1. a rearranged form of amorphous Si3N4 with NH2 and NH, after adsorbing 1.7 HF per nm², 1.16 nm² cell: HSE06//r2SCAN+rVV10 (remark: a rebuilt layer, which a real surface needn't reach; one patch of a glass that a learned potential made; the starting surface has a lower form) shift of the vacuum level from the unmodified surface (against the potential deep in the slab) -0.39 eV
2. rearranged configuration of clean monoclinic ZrO₂(001) after F-for-O substitution (8.4 O nm⁻², 2 F per O), surface area of 1.07 nm² per cell: rev-vdW-DF2//r2SCAN+rVV10 (remark: a rebuilt layer, which a real surface needn't reach) shift of the vacuum level from the unmodified surface (against the potential deep in the slab) 1.29 eV
3. Cl-substituted OH/Si(111) (one OH atop each outermost Si, 2.6 OH per nm² replaced), surface area of 1.15 nm² per cell: r2SCAN+rVV10 (remark: this method missed its lab check on level shifts) shift of the vacuum level from the unmodified surface (against the potential deep in the slab) 0.67 eV